{"compound": "CNNbTi", "space_group": "R3m", "system": "P = 7.5 GPa", "method": "PBEsol+DMFT", "calculated VBM–CBM gap [eV]": 0.00}